Simulation summary

Calculations on YPb2SbO6 (C2/m) (+3% shear strain between [001] and [010]) with PBEsol yield an elastic strain energy of 2.581 meV/atom and a shear stress component of 1.956 GPa.
Calculations on hexagonal WSi2 (P6222) (uniaxially strained by -0.8% along [11-20]) with PET-MAD-S 1.6 (machine-learned potential) yield an elastic strain energy of 0.987 meV/atom and a longitudinal stress in uniaxial tension (+) or compression (−) of -3.072 GPa.
With MS0, we obtain for γ-TeO2 (P212121) (uniaxially strained by -3.6% along [100]) an elastic strain energy of 3.998 meV/atom and a longitudinal stress in uniaxial tension (+) or compression (−) of -1.930 GPa.
Calculations on Bi3SbSe2Te4 (R3m) (+1.5% uniaxial strain along [1-100], other dimensions held) with PET-OMat-S+D3(BJ) (machine-learned potential) yield an elastic strain energy of 1.483 meV/atom and a longitudinal stress in uniaxial tension (+) or compression (−) of 0.937 GPa.
With r2SCAN+D3(BJ), we obtain for Al2S2IBr (Cm) (sheared by +3.6% between the [010] and [100] axes) an elastic strain energy of 1.026 meV/atom and a shear stress component of 0.320 GPa.
Calculations on alpha-SnS (Pnma) (-2.4% (010) biaxial strain) with MACE-MPA-0 (machine-learned potential) yield an elastic strain energy of 3.115 meV/atom and an average in-plane stress (tensile positive) of -0.864 GPa.
Calculations on ScGaAl2N4 (Cmmm) ((100) in-plane biaxial strain of +2%, no out-of-plane cell relaxation) with mBEEF yield an elastic strain energy of 14.00 meV/atom and an average in-plane stress (tensile positive) of 11.59 GPa.
Calculations on Co4CuAgAl2 (Cmmm) (+1.5% biaxial strain in the (001) plane) with PET-OMat-S (machine-learned potential) yield an elastic strain energy of 3.338 meV/atom and an average in-plane stress (tensile positive) of 2.903 GPa.
Calculations on ordered Ga0.25Al0.75N (P-43m) (-1.5% (111) biaxial strain) with PET-OMAD-S+D3(BJ) (machine-learned potential) yield an elastic strain energy of 7.053 meV/atom and an average in-plane stress (tensile positive) of -7.325 GPa.
With r2SCAN+D3(BJ), we obtain for In2Ga2STe3 (P3m1) (-3% (0001) biaxial strain) an elastic strain energy of 16.24 meV/atom and an average in-plane stress (tensile positive) of -2.972 GPa.
With GFN1-xTB (tight binding), we obtain for Pb4STe3 (C2/m) (+0.75% uniaxial strain along [010]) an elastic strain energy of 0.278 meV/atom and a longitudinal stress in uniaxial tension (+) or compression (−) of 0.431 GPa.
Calculations on MgTe (F-43m) (-1% biaxial strain in the (111) plane) with PBEsol yield an elastic strain energy of 1.298 meV/atom and an average in-plane stress (tensile positive) of -0.625 GPa.
Calculations on LiBeP (P4/nmm) (uniaxially strained by +1.5% along [001]) with PET-OMAD-S (machine-learned potential) yield an elastic strain energy of 0.941 meV/atom and a longitudinal stress in uniaxial tension (+) or compression (−) of 1.581 GPa.
With MACE-MPA-0 (machine-learned potential), we obtain for KNa2PO3S (Cm) ((001) in-plane biaxial strain of -1.5%, no out-of-plane cell relaxation) an elastic strain energy of 1.841 meV/atom and an average in-plane stress (tensile positive) of -1.184 GPa.
With PET-MAD-S 1.6 (machine-learned potential), we obtain for Co2RhNi3Mg6 (Immm) (-1% biaxial strain in the (001) plane) an elastic strain energy of 1.930 meV/atom and an average in-plane stress (tensile positive) of -2.325 GPa.
With PET-OMAD-S (machine-learned potential), we obtain for zinc-blende ZnS (F-43m) (sheared by +4.5% between the [110] and [001] axes) an elastic strain energy of 5.798 meV/atom and a shear stress component of 2.155 GPa.